Computed values

Compound, Space group, System, Method, Remark, Result, experimental value
NaBa2AgB2O6, P21/c, -, DFT (r2SCAN), -, total magnetic moment per atom 0.00 μB per atom, -
CuPN2, R-3m, -, DFT (r2SCAN), -, volume 8.9 Å³ per atom, -
V3AlO6F2, Pmma, -, r²SCAN+U, -, volume 10.0 Å³ per atom, -
WTaC2, P4/mmm, -, DFT (r2SCAN), -, r.m.s. velocity on the Fermi surface 8.90 10⁵ m/s; plasma frequency along the a axis 8.53 eV; ωp (E ∥ b) 8.53 eV; intraband plasma frequency for c-axis polarisation 8.77 eV, -
GaCsOF2, Pbcm, (120) slab, DFT (r2SCAN), -, specific surface energy 0.21 J m⁻², -
Nb2SrO4, Pbcm, -, hybrid DFT (HSE06), -, computed band gap 1.86 eV, -
Ti2Mg4O3N3, P-3m1, -, DFT (PBEsol), -, B0 196 GPa, -
stannite-type CZGeS, -, -, hybrid DFT (HSE06), -, computed direct band gap 1.70 eV; density ρ 4.32 g/cm3; ΔE vs. competing phases 6 meV atom⁻¹, "band gap = 2.25 eV (stannite, 300 K, direct), density = 4.354 g/cm³ (stannite, 300 K, X-ray)"
Hg9Sc2Ge4F24, P-1, "wavelength: 633, thickness: 10", r²SCAN+D4, -, a* (CIE 1976 L*a*b*) -3; b* (yellowness/blueness) 5; CIELAB chroma 6; α_sol (flat surface) 44 %; daylight transmittance at a film thickness of 10 nm 78 %; hyperbolic window width ΔE 1.94 eV, -
W2SiS6, P-3m1, -, r²SCAN+rVV10, -, B0 56 GPa, -
Ti3Ca2O8, C2/m, -, r²SCAN+rVV10, -, E_form -3.46 eV per atom, -
IrY6O12, R-3, -, DFT (r2SCAN), -, max. atomic moment 1.22 μB; Js 0.00 T; ferromagnetic stabilization energy relative to the lowest competing magnetic order -2 meV per magnetic atom, -
pyrochlore Pt2Lu2O7, -, "temperature: 300, mass of: Pt, mass: 106.4", "Boltzmann equation in r²SCAN, with Pt's mass set to 106.4", -, "r2SCAN Boltzmann-transport lattice thermal conductivity κ_lat at room temperature, averaged over x, y and z, with the mass of one element artificially changed 12.81 W m⁻¹ K⁻¹; largest eigenvalue of κ_lat (r2SCAN, phonon BTE, T = 300 K, one element's mass altered) 12.81 W m⁻¹ K⁻¹; minimum over directions of the lattice thermal conductivity κl at room temperature from r2SCAN Boltzmann transport with mass substitution on one element 12.81 W m⁻¹ K⁻¹; κL,max/κL,min at room temperature (r²SCAN, BTE, mass of one element modified) 1.00; orientationally averaged lattice thermal conductivity κl at room temperature with monoisotopic elements and mass substitution on one species (Peierls–Boltzmann equation, r2SCAN) 12.88 W m⁻¹ K⁻¹; mean phonon Γ/ω at room temperature (r2SCAN BTE, atomic mass of one species altered) 1.40 %", -
PbNb6Te, P4/nmm, -, anisotropic Eliashberg theory in r²SCAN, -, r2SCAN superconducting critical temperature from the anisotropic Eliashberg equations 4.5 K, -
NbTlO2F2, Pc, -, r²SCAN+rVV10, -, E_form -2.74 eV per atom, -
SrGeAs2, I-42d, -, HSE06+D3, -, volume 25.1 Å³ per atom, -
OsRuReB6, Ama2, -, DFT (r2SCAN), -, shear modulus μ 247 GPa; tensile modulus 596 GPa, -
lanthanum gallium garnet, Ia-3d, "wavelength: 213, thickness: 1200, diameter: 40, bias: 3, gap: HSE06, bands: semilocal, shift: 0.72", "HSE06, with r²SCAN's spin-orbit correction and a shift set by hand", with an input set by hand, computed photodiode band gap 5.49 eV, -
Nb3HfO6, R-3, (21-31) slab, DFT (r2SCAN), -, specific surface energy 1.31 J m⁻², -
Mg3Zr12N16, Im-3m, -, DFT (r2SCAN), -, reflectance difference between polarizations at 633 nm 0 points; average interband ε2 from 800 to 2500 nm 1.4; mean absorption cross section per unit volume of a small sphere in water at wavelengths from 700 to 1350 nm 32.2 μm² per μm³; mean absorption cross section per unit volume of a small sphere in water at wavelengths from 400 to 700 nm 12.0 μm² per μm³, -
lanthanum orthovanadate, P21/c, temperature: 600, Boltzmann equation in the hybrid HSE06, -, "average lattice thermal conductivity at 600 K from the Boltzmann transport equation (HSE06) 1.34 W m⁻¹ K⁻¹; κL along the lowest-κ direction at 600 K (HSE06, BTE) 1.21 W m⁻¹ K⁻¹; κph anisotropy ratio (max/min, 600 K, HSE06-BTE) 1.24; average phonon broadening relative to mode frequency at 600 K from the BTE with the HSE06 hybrid functional 6.73 %; ratio of coherences' conductivity κC to total lattice thermal conductivity at 600 K (Boltzmann equation, HSE06) 45.52 %", -
Li5Te4F, I-4, (100) slab, r²SCAN+rVV10, -, specific surface energy 0.17 J m⁻², -
Mg2CuSe6, P21/c, -, r²SCAN+rVV10, -, volume 21.7 Å³ per atom, -
A15 W3Si, -, (310) slab, DFT (r2SCAN), -, specific surface energy 2.99 J m⁻², -
Ag2CdSnS4, I-4, temperature: 300, "Boltzmann equation in PET-MAD, on a structure that the potential relaxed and DFT didn't", -, "average lattice thermal conductivity at room temperature from the Boltzmann transport equation with a machine-learned potential 0.53 W m⁻¹ K⁻¹; κL along the highest-κL direction (BTE, MLIP, 300 K) 0.55 W m⁻¹ K⁻¹; MLIP-BTE phonon thermal conductivity at room temperature, minimised over all directions 0.52 W m⁻¹ K⁻¹; κL,max/κL,min at room temperature (MLIP, BTE) 1.07; κL,avg (300 K, isotopically pure, BTE, MLIP) 0.53 W m⁻¹ K⁻¹; phonon ⟨Γ/ω⟩ at room temperature (MLIP, BTE) 5.77 %", -
Ta2Dy2Pb3BaO12, P21, -, DFT (r2SCAN), -, volume 14.8 Å³ per atom, -
Ge2SeS, Pmc21, "temperature: 600, bands: hse06, carriers: holes, doping: 19", strained cells' stresses (r²SCAN+rVV10), -, P-wave modulus (AMSET input) 59 GPa, -
LiBa2ZrP3O12, P63, -, DFT (r2SCAN), -, shear modulus μ 33 GPa; tensile modulus 80 GPa, -
Na2MgSi, F-43m, -, HSE06+D3, -, computed band gap 0.51 eV, -
Al3ZnAs3Se, Pmn21, -, HSEsol, -, computed direct band gap 2.35 eV; bandgap calculated with spin–orbit coupling (SOC) 2.24 eV; density ρ 4.15 g/cm3; ΔE vs. competing phases 36 meV atom⁻¹, -
MgSc2TiN4, P4/mmm, -, DFT (r2SCAN), -, density ρ 4.26 g/cm3; ΔE vs. competing phases 96 meV atom⁻¹; energy of cohesion 5.98 eV per atom; density of states at the Fermi level 0.21 per eV per atom, -
GaCrB2O6, R-3, (10-14) slab, DFT (r2SCAN), -, specific surface energy 1.04 J m⁻², -